Computed values

Q: What does GGA-PBEsol give for lead incorporated on the niobium sublattice (PbNb) in Cr3Si-type Nb₃Pt (1 in 24)?
A: The substitution energy is 1.27 eV.

Q: What does SevenNet-l3i5 (machine-learned potential) give for Mn substituting for Ta in C14 TaCo2 (P63/mmc) (1 in 12)?
A: The substitution energy is 0.65 eV.

Q: What does BEEF-vdW give for In substituting for Fe (10-fold site) in Fe2Te (P-3m1) (1 in 16)?
A: The substitution energy is 1.19 eV.

Q: What does r2SCAN+D3(BJ)-ATM give for tin incorporated on the arsenic sublattice (SnAs) in BaPtAs₂O₈ (C2/m, monoclinic) (1 in 6)?
A: The substitution energy is 1.74 eV.